* vacancy-ordered double perovskite cesium hexabromotellurate (#225): rev-vdW-DF2 total magnetic moment per atom 0.00 μB per atom
* sodium bismuth oxide (NaBiO<sub>2</sub>) (#15): r²SCAN+rVV10 total magnetic moment per atom 0.00 μB per atom
* BaCa4Te5 (R-3m): r²SCAN+rVV10 total magnetic moment per atom 0.00 μB per atom
* lutetium oxychloride (LuOCl) (#166): r²SCAN+rVV10 total magnetic moment per atom 0.00 μB per atom
* barium palladium cadmium hydride (Ba<sub>4</sub>Pd<sub>11</sub>Cd<sub>2</sub>H<sub>2</sub>) (#12): PBEsol total magnetic moment per atom 0.00 μB per atom
* lead magnesium zinc chloride (PbMgZn<sub>3</sub>Cl<sub>12</sub>) (#149): rev-vdW-DF2 total magnetic moment per atom 0.00 μB per atom
* scandium oxybromide (ScOBr) (#129): HSE06+D3 total magnetic moment per atom 0.00 μB per atom
* cesium tetrabromopalladate(II) (Cs<sub>2</sub>PdBr<sub>4</sub>) (#136): r²SCAN+rVV10 total magnetic moment per atom 0.00 μB per atom
* neodymium nickel silicide (NdNiSi) (#109): r²SCAN (remark: 4f moments left out) total magnetic moment per atom 0.00 μB per atom
* Ca4GeSbF (I4mm): r²SCAN total magnetic moment per atom 0.00 μB per atom
* ε-hafnium dihydride (#139): r²SCAN total magnetic moment per atom 0.00 μB per atom
* molybdenum aluminum germanide (MoAlGe) (#43): r²SCAN total magnetic moment per atom 0.00 μB per atom
* Ba-Pd compound BaPd (#194): PBE total magnetic moment per atom 0.00 μB per atom
* calcium zirconium niobium nitride (Ca<sub>3</sub>Zr<sub>2</sub>Nb<sub>2</sub>N<sub>8</sub>) (#5): r²SCAN total magnetic moment per atom 0.00 μB per atom
* potassium lithium bismuth antimonide (K<sub>4</sub>Li<sub>2</sub>BiSb) (#51): HSE06+D3 total magnetic moment per atom 0.00 μB per atom
* Ti-Pd compound TiPd<sub>2</sub> (#139): r²SCAN total magnetic moment per atom 0.00 μB per atom